Calculated properties

Calculations on the reaction (CH3)2NNH2* → CH3N(CH2)NH2* + H* on Mo(110) precovered with 2.3 (EtCp) per nm² (1.75 nm² cell) with harmonic transition-state theory on RPBE//rev-vdW-DF2 (remark: any barrier to entering the layer is left out; may be too fast, as any rise to the separated fragments isn't counted) yield a log10(sr) at 300 °C, with sr the reactive sticking coefficient without blocking by the layer of -23.9.
Calculations on N_O-Al_Hf in HfZrO₄ in Pc (polar orthorhombic phase, Hf and Zr in alternate (001) planes, charge +1, spin 1/2, on the O site with 2 Hf and 1 Zr at a mean 2.11 Å, about C1 symmetry, nucleus: O with 1 N at 1.40 Å, 1 Hf at 2.15 Å and 1 Zr at 2.29 Å, 1.4 Å from the atom with the most spin) with HSE06 hybrid DFT yield a l = 1 component of the spin population in the atom's PAW sphere of 0.070 electrons.
Calculations on an O vacancy near the a-Al₂O₃/monolayer-MoS₂ interface (6.2 Å into the amorphous Al2O3 from interface 1, total charge 0, reaction: the O vacancy + H2 → 2 H on its cations) with r2SCAN+rVV10 (remark: one path at one site in one model; may include a change elsewhere in the stack; the H2 is bound to the site; the climb out of an intermediate well exceeds this barrier; more than one step, with one saddle converged; not checked against measurements) yield a ΔE‡ (forward) of 0.09 eV.
Calculations on one impact of a neutral 50 eV Ar atom on Cl/Ge(100)-(2×1) (two Cl per dimer, one on each atom) (incident along the normal, aimed at a point 0.1 Å from the middle of the widest gap between the top atoms, on a line that passes 0.09 Å from Ge 2.6 Å below the top and 1.91 Å from Ge 4.0 Å below the top, slab at 0 K) with r2SCAN molecular dynamics (remark: the slab is thin for this impact; one trajectory, not a mean) yield a max. Ar depth relative to the highest host atom (positive below, negative above) of 1.41 Å.
With r2SCAN meta-GGA, we obtain for substitutional gallium (Ga_Al) near the interface in an amorphous Al₂O₃-on-InGa₃Zn₂O₈ stack, both layers amorphous (0.3 Å into the amorphous Al2O3 from interface 2, at a site bonded to 4 O) (remark: one site in one model; one charge is only metastable; the glass itself may hold the carrier; the same calculation in HSE06 missed its lab check) an E(+1/0) − EV, with EV of amorphous InGa₃Zn₂O₈ of 0.07 eV.
With r2SCAN on HSE06 geometries, we obtain for v_O-Sr_Hf in baddeleyite-type HfO₂ (charge -1, spin 1/2, on the O site with 3 Hf at a mean 2.08 Å, about C1 symmetry, nucleus: Hf with 7 O at 2.03 to 2.25 Å, 3.52 Å from the atom with the most spin) a N↑ − N↓ in the atom's Voronoi cell of 0.006 electrons.
Calculations on a shorted capacitor of polar (Pca21) Hf0.5Zr0.5O2 (111) between Ir(111) electrodes (6 cation planes thick, ordered alloy, fcc Ir strained to fit the film, abrupt single-domain model, polarization counted from cubic fluorite, with 1 O added for each outermost cation at its top interface, polarized away from the top interface) with r2SCAN+rVV10 (remark: not checked against measurements) yield an out-of-plane electric field in the film (negative when opposite to the polarization) of -6.4 MV/cm.
Calculations on the decomposition of SiH₃N(CH₃)₂* to SiH₂N(CH₃)₂* + H* over Co/Si-terminated CoSi(100) in the presence of coadsorbed CO (3.4 nm⁻²) (1.17 nm² cell) with RPBE//rev-vdW-DF2 (remark: the clean surface's value is doubtful) yield a difference in gas-referenced transition-state energy between the covered and clean surfaces (covered − clean) of 0.00 eV.
With BEEF-vdW + harmonic transition-state theory on rescaled rev-vdW-DF2 geometries and vibrations, we obtain for inward diffusion of F at the Ni/Si-terminated NiSi(111) surface (axes b < a < c, the most weakly bound atom of an adsorbed layer of 10.4 F atoms/nm² (8 per cell), with the others left on the surface, from its most stable site on the surface to that up to 2.15 Å deep) (remark: not checked against measurements; metastable, as a structure with a displaced host atom lies lower; the saddle leads to a state with another adatom moved) a log₁₀[k(200 °C)/s⁻¹] of -22.6, a log₁₀[k(300 °C)/s⁻¹] of -16.5 and a log₁₀[k(400 °C)/s⁻¹] of -12.1.
With rev-vdW-DF2, we obtain for the band of the antisymmetric Si-O stretch of O bonded to two Si (one mode per cell) at the reacting site before the step O-SiMe3* + ZrCl4 → O-ZrCl3* + SiMe3Cl (earlier: SiMe3(NMe2) binds at O-H and loses NMe2 as HNMe2) on α-cristobalite SiO₂(101) with a single-silanol density of 4.9 nm⁻² (1.6 nm² cell) a d_avg of the bonds involved in the stretching mode of 1.640 Å.
Calculations on an ordered alloy with Ca substituting for 1 of 16 Cu atoms in Cu in Fm3̄m (neutral Cu15Ca cell of symmetry Im-3m, in tension along [110], other stresses relaxed) with r2SCAN meta-GGA yield a true stress σ at a tensile strain of 1% of 0.99 GPa, a true stress σ at a tensile strain of 2.5% of 2.13 GPa, a true stress σ at a tensile strain of 3.8% of 2.73 GPa, a true stress σ at a tensile strain of 4.4% of 2.90 GPa, a true stress σ at a tensile strain of 5% of 3.04 GPa and a true stress σ at a tensile strain of 6.1% of 3.12 GPa.
Calculations on an O atom (neighbours Ga at 1.91 Å (which has 5 O), Zn at 2.01 Å (4 O), In at 2.18 Å (6 O); 2.69 Å from the defect) at an O vacancy with one H 2.7 Å away (charge 0; as H on metal; the missing O was bonded to 1 In, 1 Ga and 1 Zn; the metals nearest to the vacant site are In at 2.0 Å, Zn at 2.1 Å, Zn at 2.3 Å, Zn at 3.1 Å and In at 3.2 Å) in amorphous InGaZnO4 with LAK on r2SCAN geometries (remark: a learned potential made the glass; the structure isn't a minimum in HSE06; it may ionize in a larger cell; this form is never the stable one in HSE06) yield a s contribution to the local spin moment in the PAW sphere of 0.010 electrons and a p contribution to the atom's net spin in its projector augmented-wave (PAW) sphere of 0.045 electrons.
With PBE0-D3(BJ)/SMD//B3LYP-D4, we obtain for Si-Ge bond breaking by H2O in the water-solvated SiH₂(GeH₃)-GeH₃ cluster model of SiGe (no further explicit waters, etchant at 1 mol/L, direct path with no adduct) (remark: this method missed its lab check; the change with temperature is unreliable; ωB97M-V's barriers for Ge and SiGe are far above those from measured etch rates) a log10 of the per-bond transition state theory rate in s⁻¹ at 80 °C in pure H2O of -12.1 and a log10 of the per-bond transition state theory rate in s⁻¹ at 160 °C in pure H2O of -8.2.
With detailed balance with unit sticking on rev-vdW-DF2, we obtain for P(CH₃)₃ on Al/Cu-terminated η2-CuAl(001) (axis setting b < c < a) (remark: this method missed its lab check on binding energies) a log10 k_des (s⁻¹) at 200 °C of 2.6, a log10 k_des (s⁻¹) at 300 °C of 4.9 and a log10 k_des (s⁻¹) at 400 °C of 6.6.
With HSE06 hybrid DFT, we obtain for oxygen vacancy (V_O) in amorphous tin zinc oxide with Sn:Zn = 1:1 (mean over 3 sites with 1 Sn + 2 Zn around the O site) (remark: a learned potential made the glass; probably too shallow; leaves out levels buried in the valence band; some of its traps are shallow in r2SCAN, and may ionise in a larger cell) an occupied Kohn–Sham defect level relative to the CBM, q = 0 of -1.25 eV.
Calculations on SiH₃Cl* → SiH₂Cl* + H* on the Ni-terminated δ-Ni₂Si(100) surface (b < a < c setting) with 13.4 Si/nm² preadsorbed (1.05 nm² cell) with rev-vdW-DF2 (remark: the surface itself rearranges) yield a length of the breaking Si-H bond in the transition state of 1.66 Å, an imaginary frequency of the transition state (magnitude, rigid slab) of 206 cm^-1, a net charge on the adsorbate at the saddle point (Bader partitioning) of -0.25 e and a ZPE correction to the forward barrier of -0.08 eV.
With LAK on r2SCAN geometries, we obtain for an O atom (bonded to 5 In at 2.16 to 2.60 Å) in a-InGaO (In:Ga = 2:1) (defect-free, quenched sample 3) (remark: such values missed their lab check; a learned potential made the glass) an oxygen-17 quadrupolar coupling C_Q of 1.83 MHz.
Calculations on Hᵢ-Be_B in c-BN (charge 0, Cs symmetry, local vibrational mode: the 2nd highest of 2, a bend or wag of H across its bond to N) with r2SCAN meta-GGA yield an ω_harm of 1738 cm^-1, a harmonic LVM frequency ω after D-for-H substitution at the defect of 1340 cm^-1 and a harmonic vibrational frequency with one ¹⁴N atom 1.02 Å from the defect's H replaced by ¹⁵N of 1734 cm^-1.
Calculations on the transition state in the aqueous cleavage of the Si-H bond of SiH2(GeH3)-H (a cluster model of SiGe) by acid hydrolysis with H3O⁺ (3 further explicit waters, etchant at 1 mol/L, direct path with no adduct; at this point: Si-O forms, Si-H breaks and 3 H transfers) with ωB97M-V/SMD//B3LYP-D4 yield a WBI(Si–H_leaving) of 0.41, an intrinsic atomic orbital (IAO) charge on the Si center of 0.63 e, a partial charge on the leaving hydrogen from intrinsic atomic orbital analysis of -0.19 e and a Wiberg bond index of the forming Si–O bond of 0.33.
With PBEsol ΔSCF on r2SCAN geometries, we obtain for an added Cl atom (bonded to 2 Zr at 2.53 to 2.61 Å and 1 Ti at 2.54 Å; 2.3 Å into the monoclinic ZrO2(010) from the electrode's outer plane) at Cl on O's site (2.3 Å into the monoclinic ZrO2(010) from the electrode's outer plane) in a stack of monoclinic ZrO2(010) between TiN(001) electrodes (remark: atoms' shifts narrowly missed their lab check; one small model of the interface; the stack has a lower, rebuilt form; includes a wider rearrangement of the stack; the stack's own moments are left out; the oxide's binding energies are probably too high) a Cl 2p3/2 CEBE (zero at EF, scale calibrated to one measured line) of 199.78 eV.
With PBEsol on rescaled r2SCAN geometries, we obtain for brittle cleavage parallel to the (210) crystallographic plane of TiC in Fm3̄m (cut between atomic planes 0.97 Å apart, with Ti and C outermost on both sides) (remark: not checked against measurements; may depend on the slab's thickness) a relaxed work of separation W_sep in the 1×1 surface cell (both surfaces combined) of 6.00 J/m2.
Calculations on the reaction Mo((CH3)3CN)2(N(CH3)2)2* → Mo((CH3)3CN)2(N(CH3)2)* + N(CH3)2* on Si-terminated tetragonal MoSi2(112) precovered with 3.6 I per nm² (1.65 nm² cell) with rev-vdW-DF2 (remark: this method missed its lab check on clean surfaces' barriers; no saddle was found on the path) yield a barrier along the proposed path, relative to the adsorbed reactant of 0.95 eV.
With ωB97M-V//ωB97X-D3(BJ), we obtain for the gas-phase ion-pair formation e⁻ + ZrPh(OMe)3 → ZrPh(OMe)2⁺ (rearranged) + OCH3⁻ + e⁻ (remark: not checked against measurements) a thermochemical reaction threshold ΔE(0 K) of 9.17 eV.
Calculations on a Ga atom (neighbours O at 1.81, 1.83 and 1.88 Å; H at 1.56 Å; nearest metal Ga at 2.78 Å; 1.56 Å from the defect) at interstitial H (charge -1; as H on metal; nearest metals Ga at 1.6 Å, Ga at 2.3 Å, Ga at 2.5 Å, Ga at 2.7 Å and Ga at 3.0 Å) in In-Ga-Zn oxide (amorphous, 2:3:1 metal atomic ratio) with r2SCAN meta-GGA (remark: such values missed their lab check; a learned potential made the glass; usually not the lowest form at this charge) yield a C_Q (e²qQ/h) of ⁷¹Ga of -17.8 MHz and an EFG tensor asymmetry of 0.57.
With HSE06 hybrid DFT, we obtain for an O vacancy with added 2 F near the interface of SiO2 on Si0.75Ge0.25(110) strained to Si (0.3 Å into the amorphous SiO2 from interface 1) (remark: one site in one model; not checked against measurements) a passivation energy ΔE_pass w.r.t. molecular F₂ at EF − E_VBM = Eg/2 in Si₀.₇₅Ge₀.₂₅ (< 0 if exothermic) of -8.02 eV and a passivation reaction energy (negative if exothermic) from 2 HF, releasing H2 (Fermi level at mid-gap of Si0.75Ge0.25) of -2.21 eV.
With HSE06 hybrid DFT, we obtain for an Ag_Ti center in antiferrodistortive SrTiO₃ (charge -1, spin 1, about C1 symmetry, nucleus: Ti with 6 O at 1.88 to 2.05 Å, 3.93 Å from the atom with the most spin, mean of 2 alike) (remark: hardly checked against measurements for such a metal; some of the distortion may be the host's own) a ⁴⁷Ti hyperfine matrix eigenvalue with the smallest absolute value of -3.69 MHz, a ⁴⁷Ti hyperfine matrix eigenvalue with the second-largest absolute value of -3.71 MHz, a principal value of A(⁴⁷Ti) with the largest magnitude of -6.94 MHz and a core-polarization contribution to the ⁴⁷Ti isotropic hyperfine coupling of 0.49 MHz.
With PBEsol + Kubo-Greenwood, we obtain for antisite mixing between the sublattices of Co₂Si in Pnma (long-range order parameter 0.91, where 1 is ordered and 0 random, begun with parallel moments, atoms at rest, averaged over directions, two spin channels in parallel) (remark: not checked against measurements; may be somewhat high, as the method gives the perfect crystal a resistivity too; spin mixing could raise it; unreliable and perhaps mostly an artifact, as the method gives even the perfect crystal a sizable resistivity; the host has few or slow carriers, so it may be off severalfold; any ferromagnetism of this host is weak, and may not be real) a ρ_res of 132 μΩ cm.
Calculations on a Sb_Hf center in hafnon (HfSiO₄) (net spin 1 μB at charge -2 and 0 μB at charge -3) with r2SCAN meta-GGA (remark: one charge is never the lowest (negative U); a lower electronic state was found; such values missed their lab check) yield a reorganization energy in charge state -2, from the optimized geometry of charge state -3 of 2.48 eV and a reorganization energy in charge state -3, from the optimized geometry of charge state -2 of 1.31 eV.
With HSE06 on r2SCAN geometries, we obtain for an In atom (neighbours O at 2.11, 2.16, 2.18 and 2.22 Å; H at 1.76 Å; nearest metal In at 3.09 Å; 1.76 Å from the defect) at an O vacancy with one H 2.3 Å away (charge -1; as H on metal; the missing O was bonded to 3 In; the metals nearest to the vacant site are In at 1.5 Å, In at 1.9 Å, In at 2.3 Å, In at 3.1 Å and In at 3.5 Å) in In-Ga-Zn oxide (amorphous, 10:1:1 metal atomic ratio) (remark: such values missed their lab check, which had only other elements; a learned potential made the glass; it may ionize in a larger cell; metals trap two of the electrons, and in HSE06 such forms are almost never as stable as charge +1) a ¹¹⁵In quadrupolar coupling constant C_Q of -343 MHz and an EFG tensor asymmetry of 0.74.
Calculations on the reaction Si-Si + H2S → Si-SH + H-Si of one molecule with one Si-Si bond in amorphous SiC:H with a hydrogen content of 42 at.% (simulation cell Si₄₀C₄₄H₆₀) (mean over 3 typical bonds) with rev-vdW-DF2 on r2SCAN+rVV10 geometries (remark: the same calculation in r2SCAN+rVV10 missed its lab check on reaction energies; the glass is a bond-switching model; many such bonds gave no path) yield a reaction energy relative to the gas-phase molecule and the pristine glass (negative = exothermic) of 0.99 eV.
Calculations on the reaction O-H* + Fe(iPr-amd)2 → O-Fe(iPr-amd)* + HiPr-amd (first ligand exchange; iPr-amd = N,N'-diisopropylacetamidinato) on hydroxylated (0001) surface of α-Al₂O₃ with a bridging OH density of 15.3 nm⁻² (1.37 nm² cell) with rev-vdW-DF2//r2SCAN+rVV10 (remark: r2SCAN+rVV10 missed its lab check on barriers; crowded by its periodic images) yield a ΔE‡ (from the adsorbed state) of 0.28 eV, an apparent barrier referenced to separated reactants of -0.58 eV and a backward barrier from the adsorbed products of 0.39 eV.
With HSE06 on r2SCAN geometries, we obtain for an O atom (neighbours Zn at 1.86 Å (which has 2 O), Zn at 1.92 Å (4 O), Zn at 1.92 Å (4 O); 3.04 Å from the defect) at an O vacancy holding one H (charge 0; as H on metal; the missing O was bonded to 1 Ga and 3 Zn; nearest metals Zn at 1.6 Å, Ga at 1.9 Å, Zn at 2.3 Å, Zn at 2.3 Å and Ga at 3.2 Å) in a-GaZnO (Ga:Zn = 1:5) (remark: not checked against measurements; a learned potential made the glass; it may ionize in a larger cell; this form is never the stable one in HSE06) a ¹⁷O a_iso of -54.3 MHz, a principal ¹⁷O hyperfine coupling constant of smallest magnitude of -46.6 MHz, an oxygen-17 principal hyperfine parameter A of intermediate magnitude of -46.8 MHz and a principal value of A(¹⁷O) with the largest magnitude of -69.7 MHz.